Computed values

crystal	space group	system	method	electronic density of states near the Fermi level (within about 0.4 eV) [states/eV per atom]
Pt2Ni3B2	#12	neutral B vacancy (VB), cell size N_atoms = 35	GGA-PBEsol	0.754
Sn3Ge2	Cm	-	vdW-DF-cx	0.102